CdS1−xSex (x = 0.875)/Cd0.0625Mg0.9375Se0.75Te0.25 heterojunction (substrate: CdS0.125Se0.875(001))
functional: HSE06 + SOC
conduction band lineup (Cd0.0625Mg0.9375Se0.75Te0.25 measured from CdS0.125Se0.875): 1.203 eV
valence band lineup (CdS0.125Se0.875 measured from Cd0.0625Mg0.9375Se0.75Te0.25): 0.155 eV
calculated band gap of CdS0.125Se0.875: 1.446 eV
calculated band gap of Cd0.0625Mg0.9375Se0.75Te0.25: 2.804 eV

I-42d CuInSe2(101) on I-42d CdSnP2(101), fit 2
functional: r2SCAN+rVV10
remark: this method missed its lab check
valence band lineup (CuInSe2 measured from CdSnP2): 0.00 eV
conduction band lineup (CuInSe2 measured from CdSnP2): -0.82 eV

ErS/CdTe(001) contact
functional: r2SCAN
interfacial energy γ: -0.01 J/m^2

film of monoclinic MoTe2(001) on monoclinic As2Te3(001)
functional: r2SCAN+rVV10
remark: this method failed a lab check: work of separation
work of separation: 0.27 J/m^2